Computed values

## delafossite CuRhO2 (space group R-3m), temperature: 300
Boltzmann equation in r²SCAN results
directionally averaged lattice contribution to the thermal conductivity at room temperature (DFT, r2SCAN): 80.0 W/(m K)
300 K lattice thermal conductivity (LTC) in the lowest-κ direction from r2SCAN Boltzmann transport calculations: 79.87 W/(m K)
ratio of maximum to minimum directional lattice thermal conductivity at room temperature from the Boltzmann transport equation with the r2SCAN functional: 1.01
r2SCAN BTE mode-averaged phonon linewidth normalized by frequency at room temperature: 0.5 %
wave-like tunneling fraction of the lattice thermal conductivity at room temperature from the Boltzmann transport equation with r2SCAN: 0.0 %

## RhPS (space group R3, rhombohedral)
r²SCAN results
mean atomic volume: 15.2 Å3/atom

## BiIn3O6 (space group R3, rhombohedral)
HSE06 results
calculated lowest direct bandgap: 3.43 eV

## NaLi4InO4 (space group C2/m, monoclinic)
r²SCAN+rVV10 results
mean atomic volume: 9.5 Å3/atom

## Li4GeSi (space group Amm2)
r²SCAN, from the Fermi surface results
mean free-carrier plasma frequency ω_pl: 5.00 eV

## ZrNiAl-type ScRuSi
r²SCAN+rVV10 results
largest principal plasma frequency: 3.99 eV
largest minus smallest principal plasma frequency: 2.97 eV

## RbCrO2 (space group R-3m)
r²SCAN+U+rVV10 results
remark: the magnetic order is undecided
net magnetization: 0.75 μB/atom

## BaAg2Se2 (space group I4/mmm)
r²SCAN+rVV10 results
net magnetization: 0.00 μB/atom